Computed values

## reaction Ru(chd)* → Ru* + chd* on Al/Ru-terminated RuAl(110), chd: 1,3-cyclohexadiene
optB88-vdW//rev-vdW-DF2 results
remark: the same calculation in rev-vdW-DF2 missed its lab check
activation barrier from the adsorbed reactant: 0.90 eV

## NHNH* → NHN* + H* on Ir(100)
optB88-vdW//rev-vdW-DF2 results
remark: the same calculation in rev-vdW-DF2 missed its lab check
activation barrier from the adsorbed reactant: 1.18 eV
energy of the transition state relative to the gas-phase reactant: -1.98 eV

## H2O* dissociation to OH* + H* on CO/Mo(110) with 12.5 CO species/nm², 1.12 nm² cell
rev-vdW-DF2 results
remark: this method missed its lab check on clean surfaces' barriers
activation barrier from the adsorbed reactant: 0.67 eV
reverse activation barrier from the separately adsorbed products: 1.66 eV
energy of the transition state less that on the clean surface, both relative to the gas: 0.48 eV

## reaction Ti(CH3)* → Ti* + CH3* on Si/Ti-terminated C54-TiSi2(131) (axes a < b < c)
RPBE//rev-vdW-DF2 results
activation barrier from the adsorbed reactant: 0.90 eV

## elementary step Ni(PF3)4* → Ni(PF3)3* + PF3* on the Al/Ni termination of NiAl(110) in the presence of 21.9 preadsorbed Ni atoms/nm², 1.64 nm² cell
rev-vdW-DF2 results
remark: this method missed its lab check on clean surfaces' barriers; the program warned about an electronic state; only an estimate, as no saddle converged; further bonds break past the saddle
activation barrier from the adsorbed reactant: 0.36 eV
energy of the transition state relative to the gas-phase reactant: -0.16 eV
energy of the transition state less that on the clean surface, both relative to the gas: -1.00 eV

## breakdown of Rh(CH2CHCH2)(CO)2 already adsorbed on rhodium (100) into Rh(CO)2* and CH2CHCH2*
rev-vdW-DF2 results
remark: this method missed its lab check; it probably has a faster way to split
activation barrier from the adsorbed reactant: 0.24 eV
energy of the transition state relative to the gas-phase reactant: -3.49 eV

## the reaction CH3CH(CH3)OH* → CH3CH(CH2)OH* + H* on Ru(0001) precovered with 2.0 CH2CHCHCH2 per nm², 1.02 nm² cell
RPBE//rev-vdW-DF2 results
remark: the reactant is unbound in this method, so this means little
activation barrier from the adsorbed reactant: 1.06 eV

## AlH2* → AlH* + H* on Al/Cu-terminated η2-CuAl(001) (axes b < c < a)
rev-vdW-DF2 results
remark: this method missed its lab check
activation barrier from the adsorbed reactant: 0.51 eV

## the reaction SiCl2OCH3* → CH3O* + SiCl2* on Si-terminated ZrSi2(021) (axes c < a < b)
optB88-vdW//rev-vdW-DF2 results
remark: the same calculation in rev-vdW-DF2 missed its lab check
activation barrier from the adsorbed reactant: 1.04 eV